Simulation summary

DFT (PBEsol) run on D022 TiAl3, pressurized to 6 GPa (remark: without LO-TO splitting) finished: highest optical phonon frequency at Γ = 375 cm⁻¹
DFT (PBEsol) run on Hf2TiC2N [P-3m1] (remark: without LO-TO splitting) finished: highest optical phonon frequency at Γ = 668 cm⁻¹